DFT results

orthorhombic Y$_3$Ru$_2$Si$_3$ (space group Cmcm) was studied in DFT (r2SCAN), where its Fermi speed equals 3.10 10⁵ m/s. hexagonal Y$_3$Sc$_2$Ge$_3$ (space group P6$_3$/mcm) was studied in DFT (r2SCAN), where its Fermi speed equals 2.47 10⁵ m/s.